PBEsol on HSE06 geometries predicts that an O vacancy (charge 0; 1.4 Å into the amorphous SiO2 from the interface; nearest its centre are N at 0.1 Å, Si at 1.6 Å and Si at 1.7 Å) in a stack of SiO2 with an underlying Si3N4 layer (remark: atoms' shifts narrowly missed their lab check; one small model of the interface; atoms move off their sites) has a defect-induced initial-state ΔE_B(N 1s) for one atom at a distance of 0.1 Å from the defect center of -1.10 eV, a defect-induced initial-state ΔE_B(Si 2p) for one atom at a distance of 1.6 Å from the defect center of -0.82 eV, a defect-induced initial-state ΔE_B(Si 2p) for one atom at a distance of 1.7 Å from the defect center of -0.36 eV, a defect-induced ΔE_B(O 1s) (initial state, one atom 2.7 Å from the defect center, lower of 2 distinct values there) of -0.31 eV, a defect-induced initial-state O 1s binding-energy shift for one atom 2.7 Å from the defect center (higher-valued of 2 site types at that distance) of 2.28 eV and a defect-induced initial-state ΔE_B(N 1s) for one atom at a distance of 2.7 Å from the defect center of -0.26 eV.